Computed values

Compound, Symmetry, Case, Functional, Remark, Result
ZrSi2, Cmcm, "Hf migration by the vacancy mechanism, on Zr's site, paired with a vacancy of Zr, axes c < a < b, rich limits set by the pure elements or spontaneous vacancies, ignoring other compounds", r²SCAN, this method missed its lab check; diffusion in real samples may be far faster, activation energy of diffusion with equilibrium vacancies (Zr-rich) 8.41 eV; activation energy of diffusion with equilibrium vacancies (Si-rich) 6.83 eV
the reaction CNH* → CN* + H* on Pt(111), -, -, r²SCAN+rVV10//rev-vdW-DF2, not checked against measurements, reaction energy (each species adsorbed separately) 0.36 eV
amorphous In-Ga-Zn-O (In:Ga:Zn = 3:2:1), -, "O atom (neighbours Ga at 1.84 Å (which has 4 O), Ga at 2.00 Å (5 O), Zn at 2.05 Å (4 O), Zn at 2.18 Å (5 O)), non-defective cell, melt-quench realization 7", r²SCAN ΔSCF, not checked against measurements; a learned potential made the glass, core-level O 1s binding-energy shift (relative to its element's mean in the defect-free film) 0.09 eV
HfZrO4, Pc, "W on Hf's site next to a vacancy of Hf, polar orthorhombic phase, Hf and Zr in alternate (001) planes, charge -3, spin 1/2, about C1 symmetry, nucleus: Zr with 7 O at 1.94 to 2.46 Å, 3.87 Å from the atom with the most spin", r²SCAN on HSE06 geometries, not checked against measurements, quadrupole coupling eQVzz/h of ⁹¹Zr -26.9 MHz
O vacancy near the interface of SiO2 on Si-strained Si0.5Ge0.5(001), -, "0.9 Å into the Si0.5Ge0.5 from interface 1, total charge 0, reaction: among the atoms of Si-Si + NH3, a step that breaks N-H and forms Si-H", HISS, one path at one site in one model; not checked against measurements, reaction energy (final less initial state) -0.58 eV
hydroxylated anatase TiO2(001) surface (4.7 terminal OH/nm²), -, "surface Ti atom (bonded to 5 O, and to O of the adsorbate; 1.5 Å below the adsorbate-free surface's top heavy atom) beside the adsorbed product of the step O-H* + Ti(OMe)4 → O-Ti(OMe)3* + MeOH, coverage 0.78 × 10¹⁴ cm⁻²", PBEsol ΔSCF on r²SCAN+rVV10 geometries, "its lab check passed, but had no case like this; the real surface's full reconstruction is left out; the product may have lower forms; less sure for a transition metal in a compound", core-level Ti 2p3/2 binding-energy shift (relative to the substrate's own line) -0.10 eV
BH3 adsorbed on the Mo(321) surface with 1.8 preadsorbed acetylacetonate ligands per nm², -, "1.67 nm² cell, acac: acetylacetonate", optB88-vdW//rev-vdW-DF2, the same calculation in rev-vdW-DF2 missed its lab check on clean surfaces; the layer has a lower arrangement that the search missed; the clean surface's cell may differ in width, change in adsorption energy from the clean surface (positive if weaker) -0.14 eV
(0001) face of bare rhenium, -, "ordered monolayer of the carboxylic acid C19H38O2 (R-COOH → RCOO* + ½ H2, R = octadecyl)", BEEF-vdW on rev-vdW-DF2 geometries, "not checked against measurements; a small difference, which magnifies errors", "reaction energy per added molecule (on going from 3.81 to 4.36 per nm², negative if favourable) -2.1 eV; reaction energy per added molecule (on going from 4.36 to 5.08 per nm², negative if favourable) -0.4 eV"
"reaction of aqueous H3PO4 with Ga(OH)2(H2O)-OZn(OH)(H2O)2 (a model cluster for oxides of In, Ga, Zn or Sn, including IGZO and ITO) that breaks the Ga-O bond", -, "with 3 extra water molecules treated explicitly, 1 mol L⁻¹ etchant, direct pathway involving no adduct", ωB97M-V/SMD//B3LYP-D4, "this method missed its lab check; includes the metal's uptake of water; the metal may hold too few waters; forms with a further bridge, which can be much lower, were left out", "Gibbs energy of the reactant complex relative to the separated reactants (25 °C) -59.5 kJ/mol; Gibbs energy of the transition state relative to the separated reactants (Ga-O forms, Ga-O breaks and H transfer, 25 °C) -20.0 kJ/mol; Gibbs energy of the product complex relative to the separated reactants (25 °C) -67.9 kJ/mol"
amorphous In-Ga-Zn-O (In:Ga:Zn = 1:2:1), -, "O atom (bonded to 2 In and 2 Ga at 1.97 to 2.46 Å), non-defective cell, melt-quench realization 7", r²SCAN with semicore states, such values missed their lab check; a learned potential made the glass, quadrupole coupling C_Q of ¹⁷O -2.02 MHz
Al-terminated NiAl(100) with an adlayer of CH3O, -, lateral cell area: 1.0 nm², optB88-vdW//rev-vdW-DF2, not checked against measurements, "mean formation energy per adsorbate (10.0 per nm², against CH4(g), H2O(g) and H2(g)) -0.56 eV; mean formation energy per adsorbate (11.0 per nm², against CH4(g), H2O(g) and H2(g)) -0.36 eV; mean formation energy per adsorbate (12.1 per nm², against CH4(g), H2O(g) and H2(g)) -0.18 eV"
α-Al2O3, #167, "N_{O}-Zn_{Al}, charge -1, spin 1/2, about C1 symmetry, nucleus: O with 3 Al at 1.82 to 1.92 Å and 1 Zn at 1.96 Å, 2.9 Å from the atom with the most spin", HSE06, -, net p spin on the atom (in its PAW sphere) 0.022 electrons